Compound  Space group  System  Functional  Remark  Result
Ag2AsOF5  Imm2  +1% biaxial strain in the (001) plane  DD-RSH-CAM  -  theoretical minimum direct band gap 6.508 eV; median of the energy distribution of optical transitions 16.39 eV
SbScSeTe2  R3m  -  rev-vdW-DF2  -  atomic volume 28.7 Å³/atom
Li2Ba2AsBi  P-6m2  -  PET-OMAD-S (machine-learned potential)  -  atomic volume 29.3 Å³/atom
C5H4F2OS2  C2/c  +1.5% biaxial strain in the (100) plane  r2SCAN+rVV10  doubtful  reciprocal of the direction-averaged inverse hole effective mass 3.469 m_e
Pd3TaTeSe7  Pm  +1.2% uniaxial strain along [001]  r2SCAN+SOC  -  DOS near EF (about ±0.4 eV) 0.370 states/eV per atom
MgIn3  Pm-3m  -  DFT (LDA)  -  atomic volume 22.6 Å³/atom
HgO  P3221  -  r2SCAN-L  doubtful  reciprocal of the direction-averaged inverse hole effective mass 2.019 m_e
Rb3TcO4  I-42m  -  RS-DDH  -  theoretical minimum direct band gap 3.740 eV